alpha-Fe2O3 (R-3c) by PBEsol → magnetic moment 0.00 μB per atom; vs measured: saturation moment per atom 0.002 μB (α (hematite), in a saturating field, along perpendicular to [111], weak ferromagnetic moment of canted antiferromagnet)